Calculated properties

According to optB88-vdW//rev-vdW-DF2, adsorbed SiHCl3 on Si/Ti-terminated Ti5Si3(0001) (remark: the same calculation in rev-vdW-DF2 missed its lab check on binding energies; the program warned about an electronic state) has a Gibbs free energy change on adsorption (harmonic) at 200 °C and 10 Pa of -1.30 eV, a Gibbs free energy change on adsorption (harmonic) at 300 °C and 10 Pa of -1.04 eV and a Gibbs free energy change on adsorption (harmonic) at 400 °C and 10 Pa of -0.78 eV.
According to r2SCAN+rVV10//rev-vdW-DF2, SiCl2F2 on Si-terminated NbSi2(10-12) (remark: the same calculation in rev-vdW-DF2 missed its lab check on binding energies) has a Gibbs free energy change on adsorption (harmonic) at 200 °C and 10 Pa of 0.86 eV, a Gibbs free energy change on adsorption (harmonic) at 300 °C and 10 Pa of 1.10 eV and a Gibbs free energy change on adsorption (harmonic) at 400 °C and 10 Pa of 1.33 eV.
At the optB88-vdW//rev-vdW-DF2 level, adsorbed CH3C(CH2)CH3 on Al/Ni-terminated NiAl(110) (remark: the same calculation in rev-vdW-DF2 missed its lab check on binding energies) shows a Gibbs free energy change on adsorption (harmonic) at 200 °C and 10 Pa of 0.58 eV, a Gibbs free energy change on adsorption (harmonic) at 300 °C and 10 Pa of 0.81 eV and a Gibbs free energy change on adsorption (harmonic) at 400 °C and 10 Pa of 1.03 eV.
According to r2SCAN+rVV10//rev-vdW-DF2, WO2I2 adsorbed on W(110) (remark: the same calculation in rev-vdW-DF2 missed its lab check on binding energies; some starts fell apart, so it may be short-lived) has a Gibbs free energy change on adsorption (harmonic) at 200 °C and 10 Pa of -4.56 eV, a Gibbs free energy change on adsorption (harmonic) at 300 °C and 10 Pa of -4.26 eV and a Gibbs free energy change on adsorption (harmonic) at 400 °C and 10 Pa of -3.97 eV.
At the rev-vdW-DF2 level, C2H2_ads on molybdenum (111) (remark: this method missed its lab check on binding energies) shows a Gibbs free energy change on adsorption (harmonic) at 200 °C and 10 Pa of -2.29 eV, a Gibbs free energy change on adsorption (harmonic) at 300 °C and 10 Pa of -2.03 eV and a Gibbs free energy change on adsorption (harmonic) at 400 °C and 10 Pa of -1.78 eV.
According to optB88-vdW//rev-vdW-DF2, SiCl4* on Si-terminated C54-TiSi2(111) (remark: the same calculation in rev-vdW-DF2 missed its lab check on binding energies) has a Gibbs free energy change on adsorption (harmonic) at 200 °C and 10 Pa of 0.68 eV, a Gibbs free energy change on adsorption (harmonic) at 300 °C and 10 Pa of 0.91 eV and a Gibbs free energy change on adsorption (harmonic) at 400 °C and 10 Pa of 1.14 eV.
According to r2SCAN+rVV10//rev-vdW-DF2, SiCl3I on the silicon-terminated IrSi(011) surface, Miller index referred to axes b < a < c (remark: the same calculation in rev-vdW-DF2 missed its lab check on binding energies) has a Gibbs free energy change on adsorption (harmonic) at 200 °C and 10 Pa of 0.58 eV, a Gibbs free energy change on adsorption (harmonic) at 300 °C and 10 Pa of 0.83 eV and a Gibbs free energy change on adsorption (harmonic) at 400 °C and 10 Pa of 1.08 eV.
At the r2SCAN+rVV10//rev-vdW-DF2 level, SiH2I2/HfSi(210) (Si termination, lattice parameters b < c < a) (remark: the same calculation in rev-vdW-DF2 missed its lab check on binding energies; some starts fell apart, so it may be short-lived) shows a Gibbs free energy change on adsorption (harmonic) at 200 °C and 10 Pa of -0.83 eV, a Gibbs free energy change on adsorption (harmonic) at 300 °C and 10 Pa of -0.56 eV and a Gibbs free energy change on adsorption (harmonic) at 400 °C and 10 Pa of -0.29 eV.
According to rev-vdW-DF2, EtCpH adsorbed on Al/Co-terminated CoAl(110) (EtCpH: 1-ethylcyclopentadiene) (remark: this method missed its lab check on binding energies) has a Gibbs free energy change on adsorption (harmonic) at 200 °C and 10 Pa of -0.54 eV, a Gibbs free energy change on adsorption (harmonic) at 300 °C and 10 Pa of -0.24 eV and a Gibbs free energy change on adsorption (harmonic) at 400 °C and 10 Pa of 0.07 eV.
According to optB88-vdW//rev-vdW-DF2, Si2Cl6/TiSi(210) (Si termination, lattice parameters b < c < a) (remark: the same calculation in rev-vdW-DF2 missed its lab check on binding energies) has a Gibbs free energy change on adsorption (harmonic) at 200 °C and 10 Pa of 0.23 eV, a Gibbs free energy change on adsorption (harmonic) at 300 °C and 10 Pa of 0.50 eV and a Gibbs free energy change on adsorption (harmonic) at 400 °C and 10 Pa of 0.76 eV.
According to r2SCAN+rVV10//rev-vdW-DF2, C2H6_ads on rhodium (111) (remark: the same calculation in rev-vdW-DF2 missed its lab check on binding energies; the slab's lower magnetic state isn't used) has a Gibbs free energy change on adsorption (harmonic) at 200 °C and 10 Pa of 0.55 eV, a Gibbs free energy change on adsorption (harmonic) at 300 °C and 10 Pa of 0.74 eV and a Gibbs free energy change on adsorption (harmonic) at 400 °C and 10 Pa of 0.93 eV.
According to optB88-vdW//rev-vdW-DF2, AlHF2_ads on iridium (111) (remark: the same calculation in rev-vdW-DF2 missed its lab check on binding energies; a bond is so stretched that an adsorbate may be little more than its pieces) has a Gibbs free energy change on adsorption (harmonic) at 200 °C and 10 Pa of -1.26 eV, a Gibbs free energy change on adsorption (harmonic) at 300 °C and 10 Pa of -1.02 eV and a Gibbs free energy change on adsorption (harmonic) at 400 °C and 10 Pa of -0.77 eV.
According to r2SCAN+rVV10//rev-vdW-DF2, WOI3 adsorbed on Si-terminated tetragonal WSi2(112) (remark: the same calculation in rev-vdW-DF2 missed its lab check on binding energies; the surface itself rearranges; some starts fell apart, so it may be short-lived) has a Gibbs free energy change on adsorption (harmonic) at 200 °C and 10 Pa of -2.51 eV, a Gibbs free energy change on adsorption (harmonic) at 300 °C and 10 Pa of -2.19 eV and a Gibbs free energy change on adsorption (harmonic) at 400 °C and 10 Pa of -1.88 eV.
According to rev-vdW-DF2, single-atom Br adsorbate on the mixed Hf+N termination of HfN(100) (remark: this method missed its lab check on binding energies; the program warned about an electronic state) has a Gibbs free energy change on adsorption (harmonic) at 200 °C and 10 Pa of -3.29 eV, a Gibbs free energy change on adsorption (harmonic) at 300 °C and 10 Pa of -3.09 eV and a Gibbs free energy change on adsorption (harmonic) at 400 °C and 10 Pa of -2.89 eV.
According to RPBE//rev-vdW-DF2, AlCpI2 adsorbed on Al-terminated Al3Ta(110) (remark: the same calculation in rev-vdW-DF2 missed its lab check on binding energies) has a Gibbs free energy change on adsorption (harmonic) at 200 °C and 10 Pa of 0.26 eV, a Gibbs free energy change on adsorption (harmonic) at 300 °C and 10 Pa of 0.54 eV and a Gibbs free energy change on adsorption (harmonic) at 400 °C and 10 Pa of 0.82 eV.
According to rev-vdW-DF2, CH3OH on Al-terminated RuAl(100) (remark: this method missed its lab check on binding energies) has a Gibbs free energy change on adsorption (harmonic) at 200 °C and 10 Pa of 0.43 eV, a Gibbs free energy change on adsorption (harmonic) at 300 °C and 10 Pa of 0.66 eV and a Gibbs free energy change on adsorption (harmonic) at 400 °C and 10 Pa of 0.89 eV.
At the rev-vdW-DF2 level, Ru(C6H6)(chd) adsorbed on Ru(10-15) (chd: 1,3-cyclohexadiene) (remark: this method missed its lab check on binding energies; some starts fell apart, so it may be short-lived) shows a Gibbs free energy change on adsorption (harmonic) at 200 °C and 10 Pa of -2.78 eV, a Gibbs free energy change on adsorption (harmonic) at 300 °C and 10 Pa of -2.48 eV and a Gibbs free energy change on adsorption (harmonic) at 400 °C and 10 Pa of -2.18 eV.
According to rev-vdW-DF2, SiH3N(CH3)2 adsorbed on Si-terminated CoSi2(111) (remark: this method missed its lab check on binding energies) has a Gibbs free energy change on adsorption (harmonic) at 200 °C and 10 Pa of 0.41 eV, a Gibbs free energy change on adsorption (harmonic) at 300 °C and 10 Pa of 0.69 eV and a Gibbs free energy change on adsorption (harmonic) at 400 °C and 10 Pa of 0.97 eV.
At the optB88-vdW//rev-vdW-DF2 level, adsorbed Al(C2H5)2Br on Al/Sc-terminated Al3Sc(111) (remark: the same calculation in rev-vdW-DF2 missed its lab check on binding energies; some starts fell apart, so it may be short-lived) shows a Gibbs free energy change on adsorption (harmonic) at 200 °C and 10 Pa of -0.49 eV, a Gibbs free energy change on adsorption (harmonic) at 300 °C and 10 Pa of -0.22 eV and a Gibbs free energy change on adsorption (harmonic) at 400 °C and 10 Pa of 0.05 eV.
At the optB88-vdW//rev-vdW-DF2 level, AlCl2I on Al-terminated Al3Ti(110) (remark: the same calculation in rev-vdW-DF2 missed its lab check on binding energies) shows a Gibbs free energy change on adsorption (harmonic) at 200 °C and 10 Pa of -0.83 eV, a Gibbs free energy change on adsorption (harmonic) at 300 °C and 10 Pa of -0.56 eV and a Gibbs free energy change on adsorption (harmonic) at 400 °C and 10 Pa of -0.30 eV.
At the optB88-vdW//rev-vdW-DF2 level, Hdmap adsorbed on Ni-terminated δ-Ni2Si(100) (axes b < a < c) (Hdmap: 1-dimethylamino-2-propanol) (remark: the same calculation in rev-vdW-DF2 missed its lab check on binding energies) shows a Gibbs free energy change on adsorption (harmonic) at 200 °C and 10 Pa of -0.37 eV, a Gibbs free energy change on adsorption (harmonic) at 300 °C and 10 Pa of -0.08 eV and a Gibbs free energy change on adsorption (harmonic) at 400 °C and 10 Pa of 0.21 eV.
According to r2SCAN+rVV10//rev-vdW-DF2, a TiBr4 adsorbate on γ-phase TiAl(110) with Al termination (remark: the same calculation in rev-vdW-DF2 missed its lab check on binding energies; the slab's lower magnetic state isn't used) has a Gibbs free energy change on adsorption (harmonic) at 200 °C and 10 Pa of -1.19 eV, a Gibbs free energy change on adsorption (harmonic) at 300 °C and 10 Pa of -0.92 eV and a Gibbs free energy change on adsorption (harmonic) at 400 °C and 10 Pa of -0.65 eV.
According to r2SCAN+rVV10//rev-vdW-DF2, N2O_ads on platinum (111) (remark: the same calculation in rev-vdW-DF2 missed its lab check on binding energies) has a Gibbs free energy change on adsorption (harmonic) at 200 °C and 10 Pa of 0.73 eV, a Gibbs free energy change on adsorption (harmonic) at 300 °C and 10 Pa of 0.94 eV and a Gibbs free energy change on adsorption (harmonic) at 400 °C and 10 Pa of 1.14 eV.
According to optB88-vdW//rev-vdW-DF2, MoOI4 adsorbed on Si-terminated Mo3Si(110) (remark: the same calculation in rev-vdW-DF2 missed its lab check on binding energies) has a Gibbs free energy change on adsorption (harmonic) at 200 °C and 10 Pa of -2.73 eV, a Gibbs free energy change on adsorption (harmonic) at 300 °C and 10 Pa of -2.43 eV and a Gibbs free energy change on adsorption (harmonic) at 400 °C and 10 Pa of -2.13 eV.